First-principles data

r2SCAN gives AlAu2Sc (Fm-3m) a mass density of 11.01 g/cm3, a decomposition energy (negative if stable) of 30 meV atom⁻¹, a cohesive energy E_c of 4.35 eV atom⁻¹ and a DOS(E_F) of 0.44 per eV per atom.